| compound | symmetry | system | functional | remark | result |
|---|---|---|---|---|---|
| TiRuAl2 | F-43m | 4 GPa | B1WC | without LO-TO splitting | top optical phonon 403 cm⁻¹ |
| ScHf2NbO8 | I-4 | - | HSE06 | - | calculated smallest direct gap 5.119 eV |